Compound & Space group & Functional & Result \\
\hline
ordered TiNI0.5Br0.5 & Pmm2 & HSE & calculated least direct gap 0.63 eV \\
cesium oxotetrafluorovanadate(V) & P4 & r2SCAN+rVV10 & energy of formation -3.09 eV/atom \\